Simulation summary

According to GW (G₀W₀@PBE), α-WO3 (P4/nmm) has a calculated band gap of 1.15 eV. Measurements on WO3 (P21/c) find a band gap of 2.75 eV.

At the DFT-PBEsol level, ordered Zr0.5Ti0.5N (P4/mmm) shows a lattice parameter along the a axis of 3.118 Å, a lattice constant c of 4.398 Å, a volumetric mass density of 6.491 g/cm³, a mean nearest-neighbour (NN) spacing of 2.199 Å and a minimum nearest-neighbour distance of 2.199 Å.